PBEsol run on CoHfP₂Ru in I4̄m2 finished: bulk modulus = 232 GPa
PBEsol run on AsBiLa₄Sb₂ in P2/m finished: bulk modulus = 59 GPa
PET-OMAD-S (machine-learned potential) run on Ba₂Ga₃Si in P6̄m2 finished: bulk modulus = 41 GPa
PBEsol run on Hg3Zn3Se5Te in P3m1 finished: bulk modulus = 54 GPa
r2SCAN run on Ag₂TeY₂ in P6̄m2 finished: bulk modulus = 65 GPa
PET-MAD-S 1.6 (machine-learned potential) run on NbRh₇ in Fm3̄m finished: bulk modulus = 245 GPa
PBEsol run on Cd₃Hg₂S₆Zn in P3m1 finished: bulk modulus = 62 GPa
PBEsol run on Al₄As₂GaP₃ in I4̄m2 finished: bulk modulus = 80 GPa
MACE-MPA-0 (machine-learned potential) run on Cs3Nb2BiO9 in P-3m1 finished: bulk modulus = 59 GPa
PBEsol run on zinc-blende InP in F-43m finished: bulk modulus = 67 GPa [expt.: bulk modulus 71 GPa (cubic)]
rVV10 run on Cu2WBr6 in R-3 finished: bulk modulus = 24 GPa
PBEsol run on GaInN₄ScY in Pm finished: bulk modulus = 136 GPa
PBEsol run on Laves phase Bi₂Rb finished: bulk modulus = 32 GPa
PBEsol run on Cs₂F₅Zn in P4/mmm finished: bulk modulus = 23 GPa
PET-OMat-S (machine-learned potential) run on CaSSeZn in P4̄m2 finished: bulk modulus = 46 GPa
SevenNet-0 (machine-learned potential) run on O₄PbSr₃ in Pm3̄m finished: bulk modulus = 74 GPa
PBEsol run on Br₂ClI₃Li₆ in P1 finished: bulk modulus = 19 GPa
PET-OMAD-S (machine-learned potential) run on AsGa₅N₃P in Imm2 finished: bulk modulus = 123 GPa
PET-OMAD-S (machine-learned potential) run on Ga₄Pt₃Sr in P4/mmm finished: bulk modulus = 103 GPa
PBEsol run on C₆Hf₄NbV in C2/m finished: bulk modulus = 269 GPa
MACE-MPA-0 (machine-learned potential) run on NiRhTi₆ in Pm3̄ finished: bulk modulus = 133 GPa
PBEsol run on Ti3Fe3Ir3In2Ga in Imm2 finished: bulk modulus = 219 GPa
PET-OMAD-S (machine-learned potential) run on AuCuSn in F4̄3m finished: bulk modulus = 100 GPa
PBEsol run on B₂NiTi₂ in Cmmm finished: bulk modulus = 219 GPa